Calculations on Cd2NiO3 [P-3m1] with PBEsol (remark: doubtful) yield a spin polarisation near the Fermi level of 67.65 %.

With vdW-DF-C09, we obtain for CoCu₂Sc₃ [P4/mmm, tetragonal] (remark: doubtful) a spin polarisation near the Fermi level of 4.83 %.

With PBEsol, we obtain for Cs₂I₆NaV [P3̄m1, trigonal] (+4.5% shear strain between [1-100] and [0001]) a spin polarisation near the Fermi level of 100 %, a largest spin moment on one atom of 1.930 μB, an energy relative to the unstrained cell of 0.444 meV/atom and a shear stress of 0.078 GPa.

Calculations on Br₅Rb₂V [I4mm, tetragonal] (-2.4% uniaxial strain along [001], other dimensions held) with PBEsol yield a spin polarisation near the Fermi level of 100 %, a largest spin moment on one atom of 1.863 μB, an energy relative to the unstrained cell of 1.092 meV/atom and a uniaxial stress, positive in tension of -0.399 GPa.

Calculations on GeNdPt₂Si [I4mm, tetragonal] (+3.6% shear strain between [001] and [100]) with PBEsol yield a spin polarisation near the Fermi level of 50.60 %, a largest spin moment on one atom of 3.034 μB, an energy relative to the unstrained cell of 3.808 meV/atom and a shear stress of 2.125 GPa.

Calculations on Fe₈MnPdPt₂ [Amm2, orthorhombic] (+6.75% shear strain between [001] and [010]) with PBEsol (remark: not the ground state) yield a spin polarisation near the Fermi level of -27.25 %, a largest spin moment on one atom of 3.120 μB, an energy relative to the unstrained cell of 0.113 meV/atom and a shear stress of 0.055 GPa.

Calculations on FeHf₂Mn₃ [R3̄m, rhombohedral] (+2.25% biaxial strain in the (10-10) plane, other dimensions held) with PBEsol yield a spin polarisation near the Fermi level of 14.68 %, a largest spin moment on one atom of 1.629 μB and a mean in-plane stress, positive in tension of 9.563 GPa.

Calculations on CrGeO3 [Pmma] (spins ferromagnetic) with rVV10 (remark: doubtful) yield a spin polarisation near the Fermi level of 60.59 %.

Calculations on Pt₂Se₅Te₃V₂ [P3m1, trigonal] (on the lattice of Ta2Pt2Se5Te3) with r²SCAN+rVV10 yield a spin polarisation near the Fermi level of 65.23 % and a largest spin moment on one atom of 1.613 μB.

Calculations on Nb₂Re₂STe₇ [P3m1, trigonal] with HSE06 (remark: doubtful) yield a spin polarisation near the Fermi level of 13.48 %.

Calculations on Cl₆CoNi [P3̄1m, trigonal] (+1% uniaxial strain along [0001]) with LDA yield a spin polarisation near the Fermi level of 89.72 % and a largest spin moment on one atom of 0.715 μB.

With MS-PBEl, we obtain for MnN₃Sr₃ [P6₃/m, hexagonal] (+1% biaxial strain in the (0001) plane) (remark: doubtful) a spin polarisation near the Fermi level of 70.40 %.

Calculations on Na₂S₄ScTi [P2/m, monoclinic] with optPBE-vdW yield a spin polarisation near the Fermi level of 87.28 % and a largest spin moment on one atom of 0.753 μB.

Calculations on KPrS₂ [R3̄m, rhombohedral] (-1.6% biaxial strain in the (0001) plane) with PBEsol yield a spin polarisation near the Fermi level of 100 % and a largest spin moment on one atom of 1.899 μB.

With vdW-DF2, we obtain for Hf₂S₂Se₄V [Cm, monoclinic] (+1% biaxial strain in the (001) plane) a spin polarisation near the Fermi level of 82.61 % and a largest spin moment on one atom of 1.199 μB.

With PBEsol, we obtain for In₃O₆Sn₂Ti [C2/m, monoclinic] (C2/m order with 67% unlike pairs) (remark: doubtful) a spin polarisation near the Fermi level of -1.38 %.

Calculations on MnWN2 [P63/mmc] with r²SCAN (remark: doubtful) yield a spin polarisation near the Fermi level of -6.60 %, a shear modulus (Hill average) of 124.9 GPa, a Young's modulus (Hill average) of 324.1 GPa, an elastic constant C11 of 537.9 GPa, an elastic constant C12 of 169.3 GPa and an elastic constant C13 of 109.6 GPa.

Calculations on iron(III) iodide [P6₃/mcm, hexagonal] (on the lattice of RuI3) with rev-vdW-DF2 yield a spin polarisation near the Fermi level of -87.47 % and a largest spin moment on one atom of 1.040 μB.

Calculations on Ag₂CoNi [P6̄m2, hexagonal] with r²SCAN yield a spin polarisation near the Fermi level of -60.78 %, a shear modulus (Hill average) of 47.21 GPa, a Young's modulus (Hill average) of 126.7 GPa, an elastic constant C11 of 236.0 GPa, an elastic constant C12 of 133.0 GPa and an elastic constant C13 of 71.34 GPa.

Calculations on Ba2CoB2O6 [R-3m] (+3.6% biaxial strain in the (0001) plane) with PBEsol yield a spin polarisation near the Fermi level of -99.97 %, a largest spin moment on one atom of 2.582 μB, an energy relative to the unstrained cell of 27.04 meV/atom and a mean in-plane stress, positive in tension of 9.855 GPa.

Calculations on Al₆CaMn [P4/mmm, tetragonal] with HSE06 (remark: doubtful) yield a spin polarisation near the Fermi level of -25.36 %.

Calculations on CeInZn [P6₃/mmc, hexagonal] (+1.5% biaxial strain in the (11-20) plane) with PBEsol yield a spin polarisation near the Fermi level of 58.38 %, a largest spin moment on one atom of 0.704 μB, an energy relative to the unstrained cell of 3.598 meV/atom and a mean in-plane stress, positive in tension of 1.599 GPa.

With PBEsol, we obtain for manganese silicon nitride [P6₃/mmc, hexagonal] (on the lattice of MnCN2) (remark: doubtful) a spin polarisation near the Fermi level of -28.84 %.